Crystal  Space group  Method  E_form [eV/atom]
tetragonal Sc₂W  I4/mmm, no. 139  PBEsol  0.3